Simulation summary

threefold-coordinated oxygen vacancy adjacent to Sn in 5 nm HfO2 on 2.6 nm SiO2
functional: r2SCAN (Freysoldt)
binding energy: 0.379 eV
program/erase window: 1.80 V
common logarithm of the retention lifetime in seconds: 0.766
log₁₀(t_erase/s): -1.37